Calculated properties

compound & space group & case & method & remark & result \\
\hline
(1 1 0)-oriented F6FeY surface & Fm-3m, No. 225 & 8.7 Å film & HSE06 & - & maximum atom-resolved spin moment 4.265 μB \\
(1 0 0)-oriented CeCo2Ge2 surface & I4/mmm, No. 139 & 8.0 Å film & PBEsol & - & maximum atom-resolved spin moment 0.524 μB \\
CuNb2O6 (copper(II) niobate) & P-1, No. 2 & (1 0 0) surface plane, 14.6 Å film & HLE16 & not the ground state & maximum atom-resolved spin moment 0.500 μB \\
BaLaMn2S5 & P4/mmm, No. 123 & - & HSEsol & not the ground state & maximum atom-resolved spin moment 4.192 μB \\
CaO5V2 & Pmmn, No. 59 & - & r²SCAN & - & maximum atom-resolved spin moment 0.768 μB \\
KHoS2 & R-3m & - & HSE06 & not the ground state; doubtful: the run may have ended in a false, metastable or unconverged electronic or spin state & maximum atom-resolved spin moment 3.922 μB \\
Al2InN4Ti & Pm, No. 6 & - & HSE06 & - & maximum atom-resolved spin moment 0.559 μB \\
HK3Te & Pm-3m, No. 221 & Bi incorporated on the Te sublattice (BiTe), 1 in 8 & TASK & doubtful: differences from other cells or methods may come from unequal k-meshes, smearings or other settings & maximum atom-resolved spin moment 0.353 μB \\
O4TaZr & P-1, No. 2 & vanadium incorporated on the Zr sublattice, 1 in 6 & HSE03 & - & maximum atom-resolved spin moment 2.323 μB \\
Gd3MgO & R-3m, No. 166 & Zn incorporated on the Mg sublattice (ZnMg), 1 in 6 & HSE06 & - & maximum atom-resolved spin moment 7.114 μB \\
I6Mg2Mn & P-31m, No. 162 & 2D slab, 2 layers & PBEsol+SOC & - & maximum atom-resolved spin moment 4.345 μB; maximum on-site orbital magnetic moment (absolute value) 0.026 μB \\
S3TeZn4 & R3m, No. 160 & neutral Zn monovacancy (VZn) (site 1 of 4), 32-atom cell & LDA & - & maximum atom-resolved spin moment 0.000 μB \\